Simulation summary

N2OSi2 in Cmc21 (sinoite-type structure with c < b < a, uniaxial tensile loading along [010], all other stress components relaxed to zero) was studied in r2SCAN, where its relative change in volume ΔV/V0 under 1% tensile strain equals 0.7 %, its relative change in volume ΔV/V0 under 2.5% tensile strain equals 1.6 %, its relative change in volume ΔV/V0 under 5% tensile strain equals 3.1 %, its relative change in volume ΔV/V0 under 7.5% tensile strain equals 4.3 %, its relative change in volume ΔV/V0 under 10% tensile strain equals 5.3 % and its relative change in volume ΔV/V0 under 12.5% tensile strain equals 6.3 %.

Within r2SCAN, CoAl in Pm-3m (in tension along [100], other stresses relaxed) (remark: run without spin, though a magnetic state lies lower at the highest stress; past the first instability in r2SCAN) is found to have a relative change in volume ΔV/V0 under 57.5% tensile strain of 24.8 %, a relative change in volume ΔV/V0 under 60% tensile strain of 26.4 %, a relative change in volume ΔV/V0 under 62.5% tensile strain of 27.9 %, a relative change in volume ΔV/V0 under 65% tensile strain of 29.3 %, a relative change in volume ΔV/V0 under 67.5% tensile strain of 31.2 % and a relative change in volume ΔV/V0 under 70% tensile strain of 32.6 %.

Within r2SCAN, Al3Ti in I4/mmm (D0₂₂, shear (010)/[100], all other stress components relaxed) is found to have a volumetric strain at a shear strain of 1.4% of 0.0 %, a volumetric strain at a shear strain of 3.5% of 0.1 %, a volumetric strain at a shear strain of 7% of 0.6 %, a volumetric strain at a shear strain of 10.5% of 1.4 %, a volumetric strain at a shear strain of 14% of 2.4 % and a volumetric strain at a shear strain of 17.5% of 3.6 %.

Within r2SCAN, AlSb in F-43m (in tension along [111], other stresses relaxed) is found to have a relative change in volume ΔV/V0 under 15% tensile strain of 10.9 %, a relative change in volume ΔV/V0 under 17.5% tensile strain of 13.2 % and a relative change in volume ΔV/V0 under 20% tensile strain of 15.7 %.

GaSb in F-43m (shear plane (001), shear direction [100], remaining stresses zero) was studied in r2SCAN, where its volumetric strain at a shear strain of 21% equals 0.3 %, its volumetric strain at a shear strain of 24.5% equals -0.1 %, its volumetric strain at a shear strain of 28% equals -0.9 % and its volumetric strain at a shear strain of 31.5% equals -2.4 %.

SrF2 in Fm-3m (fluorite-type structure, in shear on (111) along [11-2], other stresses relaxed) was studied in r2SCAN (remark: past the first instability in r2SCAN), where its volumetric strain at a shear strain of 24.5% equals 1.4 %, its volumetric strain at a shear strain of 28% equals 2.2 %, its volumetric strain at a shear strain of 31.5% equals 3.5 %, its volumetric strain at a shear strain of 32.4% equals 3.9 %, its volumetric strain at a shear strain of 33.2% equals 4.6 % and its volumetric strain at a shear strain of 35% equals 6.5 %.

Within r2SCAN, Al3Nb in I4/mmm (D0₂₂ structure, uniaxial compression along [100], other stresses relaxed) is found to have a volumetric strain (expansion positive) under 0.8% compressive strain of -0.4 %, a volumetric strain (expansion positive) under 2% compressive strain of -1.0 %, a volumetric strain (expansion positive) under 4% compressive strain of -2.0 %, a volumetric strain (expansion positive) under 6% compressive strain of -2.9 %, a volumetric strain (expansion positive) under 8% compressive strain of -3.6 % and a volumetric strain (expansion positive) under 10% compressive strain of -4.1 %.

Within r2SCAN, AlAs in F-43m (in tension along [211], other stresses relaxed) is found to have a relative change in volume ΔV/V0 under 1% tensile strain of 0.5 %, a relative change in volume ΔV/V0 under 2.5% tensile strain of 1.3 %, a relative change in volume ΔV/V0 under 5% tensile strain of 2.7 %, a relative change in volume ΔV/V0 under 7.5% tensile strain of 4.0 %, a relative change in volume ΔV/V0 under 10% tensile strain of 5.5 % and a relative change in volume ΔV/V0 under 12.5% tensile strain of 7.0 %.

CSi in P63mc (6H polytype, [10-10] uniaxial tension, all other stress components zero) was studied in r2SCAN, where its relative change in volume ΔV/V0 under 15% tensile strain equals 12.2 %, its relative change in volume ΔV/V0 under 17.5% tensile strain equals 14.6 %, its relative change in volume ΔV/V0 under 18.8% tensile strain equals 15.9 % and its relative change in volume ΔV/V0 under 20% tensile strain equals 17.2 %.

Al3Sc in Pm-3m (L1₂, sheared along [001] on (110), normal and other shear stresses relaxed) was studied in r2SCAN, where its volumetric strain at a shear strain of 1.4% equals 0.0 %, its volumetric strain at a shear strain of 3.5% equals 0.1 %, its volumetric strain at a shear strain of 7% equals 0.6 %, its volumetric strain at a shear strain of 10.5% equals 1.3 %, its volumetric strain at a shear strain of 14% equals 2.3 % and its volumetric strain at a shear strain of 17.5% equals 3.6 %.

An ordered substitutional alloy with Pd occupying 1/16 of the Cu sites in Cu in Fm-3m (charge-neutral Cu15Pd supercell (Im-3m) under uniaxial tensile stress along [110]) was studied in r2SCAN, where its relative change in volume ΔV/V0 under 10% tensile strain equals 1.5 %.

InSb in F-43m (in shear on (111) along [-1-12], other stresses relaxed) was studied in r2SCAN, where its volumetric strain at a shear strain of 1.4% equals 0.0 %, its volumetric strain at a shear strain of 3.5% equals 0.0 %, its volumetric strain at a shear strain of 7% equals -0.1 %, its volumetric strain at a shear strain of 10.5% equals -0.2 %, its volumetric strain at a shear strain of 14% equals -0.3 % and its volumetric strain at a shear strain of 17.5% equals -0.4 %.

Within r2SCAN, O2Ru in P42/mnm (rutile type, tensile loading in the [100] direction, transverse and shear stresses relaxed) (remark: run without spin, though a magnetic state lies lower at the highest stress; past the first instability in r2SCAN) is found to have a relative change in volume ΔV/V0 under 32.5% tensile strain of 6.7 %.

Within r2SCAN, Al2MgO4 in Fd-3m (spinel structure, tensile strain along [110], other stress components free to relax) is found to have a relative change in volume ΔV/V0 under 15% tensile strain of 2.9 %.

Within r2SCAN, ZnO in P63mc (wurtzite structure, in uniaxial strain normal to (11-20), lateral lattice held) (remark: past the first instability in r2SCAN) is found to have a relative change in volume ΔV/V0 under 21% tensile strain of 21.0 %, a relative change in volume ΔV/V0 under 24% tensile strain of 24.0 % and a relative change in volume ΔV/V0 under 27% tensile strain of 27.0 %.

Within r2SCAN, AlCV2 in P63/mmc (MAX phase, [0001] uniaxial tension, transverse stresses relaxed) is found to have a relative change in volume ΔV/V0 under 1% tensile strain of 0.5 %, a relative change in volume ΔV/V0 under 2.5% tensile strain of 1.4 %, a relative change in volume ΔV/V0 under 5% tensile strain of 3.0 %, a relative change in volume ΔV/V0 under 7.5% tensile strain of 4.7 %, a relative change in volume ΔV/V0 under 10% tensile strain of 6.6 % and a relative change in volume ΔV/V0 under 12.5% tensile strain of 8.6 %.

CW in P-6m2 (WC-type, [2-1-10] tension under a constant hydrostatic pressure of 8 GPa, other stress components relaxed, stress and strain relative to the hydrostatic state) was studied in r2SCAN, where its relative change in volume ΔV/V0 under 1% tensile strain equals 0.5 %, its relative change in volume ΔV/V0 under 2.5% tensile strain equals 1.4 %, its relative change in volume ΔV/V0 under 5% tensile strain equals 2.7 %, its relative change in volume ΔV/V0 under 7.5% tensile strain equals 4.0 %, its relative change in volume ΔV/V0 under 10% tensile strain equals 5.4 % and its relative change in volume ΔV/V0 under 12.5% tensile strain equals 6.5 %.

Within r2SCAN, an ordered alloy with Al on 1 of 8 In sites in InP in F-43m (neutral In7AlP8 cell of symmetry F-43m, in shear on (111) along [11-2], other stresses relaxed) is found to have a volumetric strain at a shear strain of 42% of -6.2 % and a volumetric strain at a shear strain of 45.5% of -7.4 %.

Within r2SCAN, AlN in F-43m (under [100] uniaxial tensile stress) (remark: past the first instability in r2SCAN) is found to have a relative change in volume ΔV/V0 under 22.5% tensile strain of 12.1 %, a relative change in volume ΔV/V0 under 25% tensile strain of 14.2 %, a relative change in volume ΔV/V0 under 27.5% tensile strain of 16.2 %, a relative change in volume ΔV/V0 under 30% tensile strain of 18.5 %, a relative change in volume ΔV/V0 under 32.5% tensile strain of 21.0 % and a relative change in volume ΔV/V0 under 35% tensile strain of 23.6 %.

Within PBEsol, Co in P63/mmc (in shear on (0001) along [1-100], other stresses relaxed) is found to have a volumetric strain at a shear strain of 1.4% of 0.0 %, a volumetric strain at a shear strain of 3.5% of 0.1 %, a volumetric strain at a shear strain of 7% of 0.3 %, a volumetric strain at a shear strain of 8.8% of 0.4 %, a volumetric strain at a shear strain of 9.4% of 0.5 % and a volumetric strain at a shear strain of 10.5% of 0.6 %.

Al3V in I4/mmm (D022 structure, [100] tensile loading, all other stress components relaxed to zero) was studied in r2SCAN (remark: run without spin, though a magnetic state lies lower at the highest stress), where its relative change in volume ΔV/V0 under 1% tensile strain equals 0.5 %, its relative change in volume ΔV/V0 under 2.5% tensile strain equals 1.3 %, its relative change in volume ΔV/V0 under 5% tensile strain equals 2.7 %, its relative change in volume ΔV/V0 under 7.5% tensile strain equals 4.3 %, its relative change in volume ΔV/V0 under 10% tensile strain equals 5.7 % and its relative change in volume ΔV/V0 under 12.5% tensile strain equals 6.9 %.

SeZn in F-43m (under [110] uniaxial tensile stress) was studied in r2SCAN, where its relative change in volume ΔV/V0 under 30% tensile strain equals 3.4 %, its relative change in volume ΔV/V0 under 32.5% tensile strain equals 2.8 % and its relative change in volume ΔV/V0 under 35% tensile strain equals 2.0 %.

Fe in Im-3m (in shear on (123) along [11-1], other stresses relaxed) was studied in PBEsol, where its volumetric strain at a shear strain of 19.5% equals 2.1 %, its volumetric strain at a shear strain of 21% equals 2.3 %, its volumetric strain at a shear strain of 21.9% equals 2.4 %, its volumetric strain at a shear strain of 22.8% equals 2.5 % and its volumetric strain at a shear strain of 24.5% equals 2.6 %.

CuPd in Pm-3m (under [111] uniaxial tensile stress) was studied in r2SCAN (remark: past the first instability in r2SCAN), where its relative change in volume ΔV/V0 under 25% tensile strain equals 10.4 %.

Within r2SCAN, an ordered substitutional alloy with Co occupying 1/8 of the Ti sites in NTi in Fm-3m (neutral Ti7CoN8 cell of symmetry Fm-3m, in tension along [100], other stresses relaxed) is found to have a relative change in volume ΔV/V0 under 15% tensile strain of 9.9 %, a relative change in volume ΔV/V0 under 17.5% tensile strain of 11.6 % and a relative change in volume ΔV/V0 under 20% tensile strain of 13.2 %.

Al3Ta in I4/mmm (D022 lattice held at a constant hydrostatic pressure of 4 GPa and strained in tension along [100], other stresses relaxed, stress and strain counted from the state at pressure) was studied in r2SCAN, where its relative change in volume ΔV/V0 under 1% tensile strain equals 0.5 %, its relative change in volume ΔV/V0 under 2.5% tensile strain equals 1.3 %, its relative change in volume ΔV/V0 under 5% tensile strain equals 2.7 %, its relative change in volume ΔV/V0 under 7.5% tensile strain equals 4.2 %, its relative change in volume ΔV/V0 under 10% tensile strain equals 5.6 % and its relative change in volume ΔV/V0 under 12.5% tensile strain equals 6.9 %.

Within r2SCAN, AsIn in F-43m (shear plane (111), shear direction [11-2], remaining stresses zero) is found to have a volumetric strain at a shear strain of 1.4% of 0.0 %, a volumetric strain at a shear strain of 3.5% of 0.0 %, a volumetric strain at a shear strain of 7% of -0.1 %, a volumetric strain at a shear strain of 10.5% of -0.3 %, a volumetric strain at a shear strain of 14% of -0.6 % and a volumetric strain at a shear strain of 17.5% of -0.9 %.

Within r2SCAN, NZr in Fm-3m ((110)[1-10] shear with a fixed superimposed hydrostatic pressure of 8 GPa, other stresses relaxed to their hydrostatic values, stress and strain in excess of the hydrostatic preload) (remark: past the first instability in r2SCAN) is found to have a volumetric strain at a shear strain of 14% of 2.9 %, a volumetric strain at a shear strain of 17.5% of 4.4 %, a volumetric strain at a shear strain of 21% of 6.0 % and a volumetric strain at a shear strain of 24.5% of 7.8 %.

Si3W5 in I4/mcm (W5Si3 structure, under uniaxial tensile stress along [100]) was studied in r2SCAN, where its relative change in volume ΔV/V0 under 15% tensile strain equals 6.3 %, its relative change in volume ΔV/V0 under 17.5% tensile strain equals 7.4 %, its relative change in volume ΔV/V0 under 20% tensile strain equals 8.6 %, its relative change in volume ΔV/V0 under 22.5% tensile strain equals 9.7 % and its relative change in volume ΔV/V0 under 25% tensile strain equals 11.1 %.

Within r2SCAN, AlFe in Pm-3m (under [110] uniaxial tensile stress) (remark: a lower, probably false magnetic state was set aside; run without spin, though a magnetic state lies lower at the highest stress; past the first instability in r2SCAN) is found to have a relative change in volume ΔV/V0 under 22.5% tensile strain of 15.9 %, a relative change in volume ΔV/V0 under 25% tensile strain of 18.0 %, a relative change in volume ΔV/V0 under 27.5% tensile strain of 19.9 %, a relative change in volume ΔV/V0 under 30% tensile strain of 22.1 % and a relative change in volume ΔV/V0 under 32.5% tensile strain of 23.9 %.

VN in Fm-3m (in shear on (111) along [11-2], other stresses relaxed) was studied in r2SCAN (remark: in r2SCAN the structure is unstable, or nearly so, even before it's strained), where its volumetric strain at a shear strain of 42% equals 11.1 %, its volumetric strain at a shear strain of 45.5% equals 13.3 %, its volumetric strain at a shear strain of 49% equals 15.7 %, its volumetric strain at a shear strain of 52.5% equals 18.3 %, its volumetric strain at a shear strain of 56% equals 21.0 % and its volumetric strain at a shear strain of 59.5% equals 23.6 %.

CuBe in Pm-3m (in tension along [110], other stresses relaxed) was studied in r2SCAN (remark: past the first instability in r2SCAN), where its relative change in volume ΔV/V0 under 7.5% tensile strain equals 4.4 %, its relative change in volume ΔV/V0 under 10% tensile strain equals 6.1 %, its relative change in volume ΔV/V0 under 12.5% tensile strain equals 8.0 %, its relative change in volume ΔV/V0 under 15% tensile strain equals 9.9 %, its relative change in volume ΔV/V0 under 17.5% tensile strain equals 11.9 % and its relative change in volume ΔV/V0 under 20% tensile strain equals 13.9 %.